* KZrF$_{5}$ (space group #71): SG4 ΔE$_{f}$ -3.45 eV atom⁻¹
* Al$_{4}$P$_{3}$As (space group #115), +1% biaxial strain parallel to (001): GFN1-xTB (tight binding) volume 21.7 Å3/atom
* LiTi$_{2}$Ir$_{3}$ (space group #123): HISS minimum optical phonon frequency ω$_{min}$ at the Γ point (imaginary modes negative) 105.6 1/cm
* KFeO$_{6}$Cl (space group #149): HSE06 computed bandgap 3.10 eV
* CdYAsSe (space group R3m): HSE06 computed bandgap 1.72 eV
* NbTiMoS$_{6}$ (space group #156): HSE06+D3(BJ) volume 17.4 Å3/atom
* ZnPtSb (space group F-43m): HSE06 average DOS within approximately ±0.2 eV of the Fermi level 0.294 states/eV per atom, average electron speed at the Fermi level 10.73 10⁵ m/s
* indium(II) telluride (InTe) (space group #225), (111) biaxial strain, ε$_{∥}$ = +2.4%, ε$_{⊥}$ = 0: WC average DOS within approximately ±0.2 eV of the Fermi level 0.528 states/eV per atom, average electron speed at the Fermi level 8.929 10⁵ m/s
* AlB$_{3}$N$_{3}$As (space group #8): GFN1-xTB (tight binding) volume 10.5 Å3/atom
* MgAgAl (space group Imma): HSE06 volume 18.3 Å3/atom
* Rb$_{4}$AuBr$_{3}$ (space group #65), cell parameters taken from Cs$_{4}$AuBr$_{3}$: PBEsol (remark: without LO-TO splitting) highest-frequency Γ mode without LO–TO splitting 76 1/cm
* La2CuAl3 (space group Cm): rev-vdW-DF2 average DOS within approximately ±0.2 eV of the Fermi level 0.560 states/eV per atom